compound; space group; functional; result
Sn2Ta3SbO12; P1; DFT (r2SCAN); mean distance from Ta to its 6 nearest neighbours 2.007 Å
La2TaNbO8; Cm; DFT (r2SCAN); "mean distance from Ta to its 6 nearest neighbours 1.989 Å; mean distance from Nb to its 6 nearest neighbours 1.992 Å"
Hf2TaVS4Se4; C2/m; r²SCAN+D3(BJ); "mean distance from Ta to its 6 nearest neighbours 2.500 Å; mean distance from V to its 6 nearest neighbours 2.505 Å"